Calculated properties

largely disordered Al on amorphous ZrO2 with 7 O/nm² between them by r²SCAN (remark: a learned potential made the glass; this method failed its lab check) -> effective gate work function φ_m,eff 3.405 eV
crystalline Ti on amorphous HfSiO4 with 4.5 O/nm² between them by r²SCAN (remark: a learned potential made the glass; this method failed its lab check) -> effective gate work function φ_m,eff 3.929 eV
NbRu on amorphous Al2O3 by r²SCAN (remark: a learned potential made the glass; this method failed a lab check: effective work function on HfO₂) -> effective gate work function φ_m,eff 4.091 eV
crystalline TaC on amorphous HfO2 with 7 O/nm² between them by r²SCAN (remark: a learned potential made the glass; this method failed its lab check) -> effective gate work function φ_m,eff 4.038 eV
Pt₃Y/amorphous HfSiO₄ by r²SCAN (remark: a learned potential made the glass; this method failed a lab check: effective work function on HfO₂) -> effective gate work function φ_m,eff 4.491 eV
largely disordered Mo3Ba on amorphous ZrO2 with 2 O/nm² between them by r²SCAN (remark: a learned potential made the glass; this method failed its lab check) -> effective gate work function φ_m,eff 3.467 eV
crystalline Mo₃AlC₄/amorphous Al₂O₃, interfacial oxygen 7 nm⁻² by r²SCAN (remark: a learned potential made the glass; this method failed its lab check) -> effective gate work function φ_m,eff 4.309 eV
Cr₃Ag/amorphous Al₂O₃ by r²SCAN (remark: a learned potential made the glass; this method failed a lab check: effective work function on HfO₂) -> effective gate work function φ_m,eff 4.110 eV
largely disordered Ca/amorphous ZrO₂, interfacial oxygen 2 nm⁻² by r²SCAN (remark: a learned potential made the glass; this method failed its lab check) -> effective gate work function φ_m,eff 3.408 eV
MoSi on amorphous Al2O3 by r²SCAN (remark: a learned potential made the glass; this method failed a lab check: effective work function on HfO₂) -> effective gate work function φ_m,eff 4.388 eV
crystalline TiZrC₂/amorphous Al₂O₃, interfacial oxygen 4.5 nm⁻² by r²SCAN (remark: a learned potential made the glass; this method failed its lab check) -> effective gate work function φ_m,eff 3.621 eV
Ru₃Ir/amorphous HfO₂ by r²SCAN (remark: a learned potential made the glass; this method failed a lab check: effective work function on HfO₂) -> effective gate work function φ_m,eff 4.456 eV
FeTi on amorphous Al2O3 by r²SCAN (remark: a learned potential made the glass; this method failed a lab check: effective work function on HfO₂) -> effective gate work function φ_m,eff 3.539 eV
largely disordered CdLu/amorphous ZrO₂, interfacial oxygen 2 nm⁻² by r²SCAN (remark: a learned potential made the glass; this method failed its lab check) -> effective gate work function φ_m,eff 3.401 eV
largely disordered LuRu/amorphous HfO₂ by r²SCAN (remark: a learned potential made the glass; this method failed its lab check) -> effective gate work function φ_m,eff 3.547 eV
Y₃Ba/amorphous ZrO₂ by r²SCAN (remark: a learned potential made the glass; this method failed a lab check: effective work function on HfO₂) -> effective gate work function φ_m,eff 3.540 eV
crystalline Pd/amorphous ZrO₂, interfacial oxygen 2 nm⁻² by r²SCAN (remark: a learned potential made the glass; this method failed its lab check) -> effective gate work function φ_m,eff 5.496 eV
crystalline Ta₃HfN₄/amorphous HfSiO₄ by r²SCAN (remark: a learned potential made the glass; this method failed its lab check) -> effective gate work function φ_m,eff 4.418 eV
largely disordered TcY/amorphous Al₂O₃ by r²SCAN (remark: a learned potential made the glass; this method failed its lab check) -> effective gate work function φ_m,eff 3.544 eV
crystalline HfTiC₂/amorphous Al₂O₃, interfacial oxygen 2 nm⁻² by r²SCAN (remark: a learned potential made the glass; this method failed its lab check) -> effective gate work function φ_m,eff 3.740 eV
BiNi/amorphous SiO₂ by r²SCAN (remark: a learned potential made the glass) -> effective gate work function φ_m,eff 4.069 eV, work function of the separated electrode 4.075 eV, unrelaxed work of adhesion 0.033 J/m2
Nb₃W/amorphous SiO₂ by r²SCAN (remark: a learned potential made the glass) -> effective gate work function φ_m,eff 3.915 eV, work function of the separated electrode 3.815 eV
MgRu/amorphous ZrO₂ by r²SCAN (remark: a learned potential made the glass; this method failed a lab check: effective work function on HfO₂) -> effective gate work function φ_m,eff 3.654 eV
Hf3Ni on amorphous HfO2 by r²SCAN (remark: a learned potential made the glass; this method failed a lab check: effective work function on HfO₂) -> effective gate work function φ_m,eff 3.483 eV
W₃Co/amorphous HfO₂ by r²SCAN (remark: a learned potential made the glass; this method failed a lab check: effective work function on HfO₂) -> effective gate work function φ_m,eff 3.915 eV
AlPt on amorphous SiO2 by r²SCAN (remark: a learned potential made the glass) -> effective gate work function φ_m,eff 3.944 eV, work function of the separated electrode 4.427 eV, unrelaxed work of adhesion 0.635 J/m2
Au₃Pt/amorphous ZrO₂ by r²SCAN (remark: a learned potential made the glass; this method failed a lab check: effective work function on HfO₂) -> effective gate work function φ_m,eff 5.066 eV
crystalline MoVN₂/amorphous HfSiO₄ by r²SCAN (remark: a learned potential made the glass; this method failed its lab check) -> effective gate work function φ_m,eff 4.298 eV
Os/amorphous SiO₂ by r²SCAN (remark: a learned potential made the glass) -> effective gate work function φ_m,eff 4.633 eV, work function of the separated electrode 4.876 eV, unrelaxed work of adhesion 0.845 J/m2
crystalline W₃ZrN₄/amorphous HfSiO₄, interfacial oxygen 2 nm⁻² by r²SCAN (remark: a learned potential made the glass; this method failed its lab check) -> effective gate work function φ_m,eff 5.288 eV
Al₃W/amorphous HfSiO₄ by r²SCAN (remark: a learned potential made the glass; this method failed a lab check: effective work function on HfO₂) -> effective gate work function φ_m,eff 3.878 eV
crystalline WC on amorphous HfSiO4 with 4.5 O/nm² between them by r²SCAN (remark: a learned potential made the glass; this method failed its lab check) -> effective gate work function φ_m,eff 5.885 eV